Ba3Zn4Ga2 [C2/m] | r²SCAN | field gradient Vzz (Ga) 0.44 ×10²¹ V/m² | field gradient's asymmetry (Ga) 0.25 | quadrupole coupling size (Ga) 1.82 MHz | highest NQR line (Ga) 0.918 MHz
V6Rh5Pd [Pm] | r²SCAN | field gradient Vzz (Pd) -0.93 ×10²¹ V/m² | field gradient's asymmetry (Pd) 0.73 | quadrupole coupling size (Pd) 14.9 MHz | highest NQR line (Pd) 4.12 MHz
MgSiF6 [Fm-3m] | r²SCAN | field gradient Vzz (Mg) 0.00 ×10²¹ V/m² | field gradient Vzz (Si) 0.00 ×10²¹ V/m² | field gradient Vzz (F) 14.6 ×10²¹ V/m² | field gradient's asymmetry (F) 0.00
MgPt5Bi [P4/mmm] | r²SCAN | field gradient Vzz (Mg) -0.22 ×10²¹ V/m² | field gradient's asymmetry (Mg) 0.00 | quadrupole coupling size (Mg) 1.04 MHz | highest NQR line (Mg) 0.312 MHz | field gradient Vzz (Bi) -10.3 ×10²¹ V/m² | field gradient's asymmetry (Bi) 0.00
C7H9NO [Pc] | r2SCAN+rVV10 | field gradient Vzz (O) 14.5 ×10²¹ V/m² | field gradient's asymmetry (O) 0.60 | quadrupole coupling size (O) 9.01 MHz | highest NQR line (O) 2.54 MHz | field gradient Vzz (N) -7.88 ×10²¹ V/m² | field gradient's asymmetry (N) 0.28
Ba2BiFeSe5 [Pnma, No. 62] | r2SCAN+rVV10 | field gradient Vzz (Ba) -1.93 ×10²¹ V/m² | field gradient's asymmetry (Ba) 0.80 | quadrupole coupling size (Ba) 11.0 MHz | highest NQR line (Ba) 6.07 MHz | field gradient Vzz (Bi) -34.9 ×10²¹ V/m² | field gradient's asymmetry (Bi) 0.15
YZr2Cu4Si4 [Immm, No. 71] | r²SCAN | field gradient Vzz (Y) 1.11 ×10²¹ V/m² | field gradient's asymmetry (Y) 0.30 | field gradient Vzz (Zr) 3.75 ×10²¹ V/m² | field gradient's asymmetry (Zr) 0.37 | quadrupole coupling size (Zr) 15.9 MHz | highest NQR line (Zr) 4.66 MHz
Au8Al2Bi [C2/m, No. 12] | r²SCAN | field gradient Vzz (Al) -1.26 ×10²¹ V/m² | field gradient's asymmetry (Al) 0.37 | quadrupole coupling size (Al) 4.45 MHz | highest NQR line (Al) 1.30 MHz | field gradient Vzz (Bi) 18.5 ×10²¹ V/m² | field gradient's asymmetry (Bi) 0.34
Ag2HgCdF8 [F222, No. 22] | r²SCAN | field gradient Vzz (Cd) -1.53 ×10²¹ V/m² | field gradient's asymmetry (Cd) 0.70
Ba2Mn(AsO4)2 [P21/c, No. 14] | r2SCAN+U | field gradient Vzz (Mn) 3.26 ×10²¹ V/m² | field gradient's asymmetry (Mn) 0.60 | quadrupole coupling size (Mn) 26.0 MHz | highest NQR line (Mn) 7.36 MHz
MgSnGeO5 [C2/c, No. 15] | r²SCAN | field gradient Vzz (Mg) 3.42 ×10²¹ V/m² | field gradient's asymmetry (Mg) 0.40 | quadrupole coupling size (Mg) 16.5 MHz | highest NQR line (Mg) 4.80 MHz | field gradient Vzz (Sn) -8.92 ×10²¹ V/m² | field gradient's asymmetry (Sn) 0.84
Na2ScPuO6 [R-3, No. 148] | r2SCAN+U | field gradient Vzz (Na) 1.15 ×10²¹ V/m² | field gradient's asymmetry (Na) 0.00 | quadrupole coupling size (Na) 2.89 MHz | highest NQR line (Na) 1.44 MHz | field gradient Vzz (Sc) 0.58 ×10²¹ V/m² | field gradient's asymmetry (Sc) 0.01
Ag2P2O7 [C2/c, No. 15] | r²SCAN | field gradient Vzz (P) 5.60 ×10²¹ V/m² | field gradient's asymmetry (P) 0.59
CaMgRh [P-62m, No. 189] | r²SCAN | field gradient Vzz (Ca) -0.82 ×10²¹ V/m² | field gradient's asymmetry (Ca) 0.81 | quadrupole coupling size (Ca) 0.807 MHz | highest NQR line (Ca) 0.161 MHz | field gradient Vzz (Mg) -0.79 ×10²¹ V/m² | field gradient's asymmetry (Mg) 0.12
Ni8Ir2Ga [C2/m, No. 12] | r²SCAN | field gradient Vzz (Ga) -0.79 ×10²¹ V/m² | field gradient's asymmetry (Ga) 0.95 | quadrupole coupling size (Ga) 3.28 MHz | highest NQR line (Ga) 1.87 MHz
CsTl2In3F12 [R-3m, No. 166] | r²SCAN | field gradient Vzz (In) -9.70 ×10²¹ V/m² | field gradient's asymmetry (In) 0.25 | quadrupole coupling size (In) 181 MHz | highest NQR line (In) 30.0 MHz